{"formula": "H diffusion in bulk bcc W", "xc": "DFT-PBEsol", "remark": "the same calculation in r2SCAN missed its lab check", "migration barrier of the interstitial H [eV]": 0.21}